DFT results

At the r²SCAN+rVV10 level, LiTaO2F2 (I-4m2) shows a net magnetic moment μ of 0.00 Bohr magnetons per atom.
At the r²SCAN level, Zr3NbAsTe3 (P-6m2) shows a net magnetic moment μ of 0.00 Bohr magnetons per atom.
At the r²SCAN level, tetragonal Ti2HfSb (P42/mmc, tetragonal) (remark: the magnetic order is undecided) shows a net magnetic moment μ of 0.57 Bohr magnetons per atom.
At the r²SCAN level, orthorhombic K2LaO5As (Pna21, orthorhombic) shows a net magnetic moment μ of 0.00 Bohr magnetons per atom.
According to r²SCAN, hexagonal Au3Ag2Ca (P6/mmm, hexagonal) has a net magnetic moment μ of 0.00 Bohr magnetons per atom.
According to r²SCAN, Mg2RhGe2 (P4/mbm) has a net magnetic moment μ of 0.00 Bohr magnetons per atom.
At the r²SCAN level, tetragonal InZn2CuSe4 (I-4, tetragonal) shows a net magnetic moment μ of 0.00 Bohr magnetons per atom.
At the PBEsol level, CaWO4 (I41/a) shows a net magnetic moment μ of 0.00 Bohr magnetons per atom.
At the r²SCAN level, cubic InBH4 (F-43m, cubic) shows a net magnetic moment μ of 0.00 Bohr magnetons per atom.
According to r²SCAN, Chevrel-phase Mo6TlS8 has a net magnetic moment μ of 0.00 Bohr magnetons per atom.
According to PBEsol, cubic PaH2 (Fm-3m, cubic) has a net magnetic moment μ of 0.31 Bohr magnetons per atom.
At the r²SCAN+rVV10 level, Ge4HBr3·2H2O (P1) shows a net magnetic moment μ of 0.00 Bohr magnetons per atom.
At the PBEsol level, hexagonal AuScGe (P63mc, hexagonal) shows a net magnetic moment μ of 0.00 Bohr magnetons per atom.
According to r²SCAN, triclinic LuRb3Ge3O9 (P1, triclinic) has a net magnetic moment μ of 0.00 Bohr magnetons per atom.
According to r²SCAN, trigonal CuMgLaP2 (P3m1, trigonal) has a net magnetic moment μ of 0.00 Bohr magnetons per atom.
At the r²SCAN+rVV10 level, Hg2GeSe (P-3m1) shows a net magnetic moment μ of 0.00 Bohr magnetons per atom.
According to r²SCAN, YbCu4Cd (F-43m) has a net magnetic moment μ of 0.00 Bohr magnetons per atom.
According to r²SCAN, tetragonal GaZn2SbN4 (I-4, tetragonal) has a net magnetic moment μ of 0.00 Bohr magnetons per atom.
According to r²SCAN, hexagonal Bi3NiNb2Zr3 (P63/mcm, hexagonal) has a net magnetic moment μ of 0.00 Bohr magnetons per atom.
According to r²SCAN, tetragonal Pb2LaBa2Li (P-4m2, tetragonal) has a net magnetic moment μ of 0.00 Bohr magnetons per atom.
According to r²SCAN, cubic Tl2YLu (Fm-3m, cubic) has a net magnetic moment μ of 0.00 Bohr magnetons per atom.
According to r²SCAN+rVV10, tetragonal WAgO2I2 (I-4m2, tetragonal) (remark: the magnetic order is undecided) has a net magnetic moment μ of 0.00 Bohr magnetons per atom.
At the r²SCAN level, half-Heusler TiIrSb (F-43m) shows a net magnetic moment μ of 0.00 Bohr magnetons per atom.
At the r²SCAN+rVV10 level, orthorhombic CuBr (Cmcm, orthorhombic) shows a net magnetic moment μ of 0.00 Bohr magnetons per atom.